DFT results

crystal; system; theory; remark; result
non-crystalline SiO2 with 4.1 surface OH groups per square nanometer; "reaction O-H* + Ru(EtCp)(dmpd) → O-Ru(EtCp)* + Hdmpd (Ru(EtCp)(dmpd) = (2,4-dimethylpentadienyl)(ethylcyclopentadienyl)ruthenium) at a full inhibitor layer of trimethoxy(propyl)silane (bound by Si(nPr)(OMe)3 + H* → SiC5H13O2* + CH4O; 2.8 per nm²), less one molecule per cell,, 1.45 nm² cell, gas at 10 Pa"; transition-state theory on ωB97M-V//r2SCAN+rVV10; "not checked against measurements; one patch of a glass that a learned potential made; the slab has a lower form; with estimated vibrations"; "Arrhenius activation energy at 250 °C, relative to the adsorbed state 1.12 eV; log10(k/s⁻¹) from the adsorbed state at 250 °C 1.8; base-10 logarithm of the reverse rate coefficient in s⁻¹ at 250 °C 10.8; E_a for desorption of the gaseous product (Arrhenius, 250 °C) 1.14 eV; log10 of the desorption rate constant of the gaseous product in s⁻¹ at 250 °C 8.7; lg of the reactive collision probability at the surface at 250 °C -10.0"
hydroxylated (-111) surface of monoclinic ZrO2, with 4.5 bridging OH groups per nm²; reaction O-H* + RuCpEt(CO)2 → O-RuEt(CO)2* + CpH (RuCpEt(CO)2 = dicarbonyl(cyclopentadienyl)(ethyl)ruthenium), 1.33 nm² cell, gas at 10 Pa; transition-state theory on HSE06-D3(BJ)//r2SCAN+rVV10; r2SCAN+rVV10 missed its lab check on sticking probabilities; "Arrhenius activation energy at 250 °C, relative to the adsorbed state 1.19 eV; log10(k/s⁻¹) from the adsorbed state at 250 °C 2.0; base-10 logarithm of the reverse rate coefficient in s⁻¹ at 250 °C 12.0; lg of the reactive collision probability at the surface at 250 °C -10.7"